First-principles data

CaZn2As2 in P-3m1
functional: r2SCAN + SOC
remark: The undoped crystal's own electrons and holes change the coefficient by 10 μV/K or more up to 10¹⁸ per cm³ at 900 K, and the second set's often at heavier doping and lower temperature too. Those values hang on the gap, and on giving electrons and holes the same relaxation time. r2SCAN usually makes a gap too narrow. HSE06 gives these bands a gap of 1.18 eV
intrinsic a-axis thermopower at 600 K: -372 μV/K
intrinsic a-axis thermopower at 900 K: -287 μV/K
c-axis Seebeck coefficient αc (undoped, T = 600 K): 594 μV/K
c-axis Seebeck coefficient αc (undoped, T = 900 K): 405 μV/K

6R-lead(II) iodide in R-3m
functional: r2SCAN + SOC
Seebeck coefficient α at 900 K without doping: -376 μV/K

PdNi3Zr2HfAs4 in Pm
functional: r2SCAN + SOC
remark: The undoped crystal's own electrons and holes change the coefficient by 10 μV/K or more up to 10²¹ per cm³ at 300 K, up to 10²¹ at 600 K and up to 10²¹ at 900 K, and the second set's often at heavier doping and lower temperature too. Those values, of which some even have their sign reversed, hang on the overlap, and on giving electrons and holes the same relaxation time. r2SCAN can close a real gap. HSE06 gives these bands no gap
Seebeck coefficient α at 300 K without doping: -1 μV/K
Seebeck coefficient α at 600 K without doping: -9 μV/K
Seebeck coefficient α at 900 K without doping: -16 μV/K

CdHg2SeS2 in Cmc2_1
functional: r2SCAN + SOC
remark: The undoped crystal's own electrons and holes change the coefficient by 10 μV/K or more up to 10¹⁹ per cm³ at 600 K and up to 10²⁰ at 900 K, and the second set's often at heavier doping and lower temperature too. Those values, of which some even have their sign reversed, hang on the gap, and on giving electrons and holes the same relaxation time. r2SCAN usually makes a gap too narrow. HSE06 gives these bands a gap of 0.79 eV
c-axis Seebeck coefficient αc (undoped, T = 300 K): -412 μV/K
c-axis Seebeck coefficient αc (undoped, T = 600 K): -202 μV/K
c-axis Seebeck coefficient αc (undoped, T = 900 K): -143 μV/K